DFT results

Calculations on N_O near the a-HfO2/a-InGaZn4O7 interface (2.8 Å into the amorphous HfO2 from interface 2, at a site bonded to 3 Hf + 1 Zn) with r²SCAN (remark: one site in one model; a metastable level in HSE06; includes a wider rearrangement of the stack; the same calculation in HSE06 missed its lab check) yield an E_t − E_v (+3/+2), a-InGaZn4O7 of 0.65 eV. Calculations on interstitial carbon near the interface between amorphous Al2O3 and the underlying amorphous InGaZn4O7 (1.3 Å into the amorphous Al2O3 from interface 2, bonded to 2 O + 1 Zn at charge +2, bonded to 1 Al + 1 In + 2 O at charge 0) with r²SCAN (remark: one site in one model; one charge is only metastable; includes a wider rearrangement of the stack; not converged with the cell's size; the same calculation in HSE06 missed its lab check) yield an E_t − E_v (+1/0), a-InGaZn4O7 of 1.67 eV.